DFT results

Task: estimate the hybrid DFT (HSE06) result for CdBe4Te5 in P-4m2 (temperature: 300).
Answer: component of the lattice thermal conductivity tensor along c at 300 K (DFT-HSE06, BTE) 4.64 W/m-K

Q: What does Boltzmann equation in PET-MAD, on a structure that the potential relaxed and DFT didn't give for V2O5 in Pnma (temperature: 300)?
A: The MLIP-BTE ⟨κ_lat⟩ at 300 K is 3.88 W/m-K, the lattice thermal conductivity (LTC) along the highest-LTC direction, MLFF-based BTE, 300 K is 8.05 W/m-K, the lowest principal lattice thermal conductivity (LTC) at 300 K from a phonon BTE calculation with a machine learning potential (MLP) is 1.06 W/m-K, the lattice thermal conductivity anisotropy ratio κ_max/κ_min at 300 K (BTE, machine-learned potential) is 7.59, the orientation-averaged phonon thermal conductivity at 300 K excluding phonon-isotope scattering (BTE with MLIP force constants) is 3.88 W/m-K and the phonon ⟨Γ/ω⟩ at 300 K (MLIP, BTE) is 2.50 %.
Experimentally, V2O5 (Pmmn) has a thermal conductivity of 4.4 W/(m K) (298 K).